Compound; System; Method; Remark; Change in the valence band offset (GaSe-type InTe's edge minus the polar layer's) [eV]; Change in the conduction band offset (GaSe-type InTe's edge minus the polar layer's) [eV]; Change in the mean electrostatic potential at GaSe-type InTe's atoms relative to the polar layer's [V]
GaSe-prototype InTe (one layer) over a polar α-In2Se3-prototype Ga2Se3 monolayer; √3×√3 on 2×2 cells, rotated by 30°, the polar layer strained to fit, as the polar layer's dipole switches from away from GaSe-type InTe to toward it; HSE06 on r2SCAN+rVV10 geometries; not checked against measurements; -1.289; -1.294; 1.295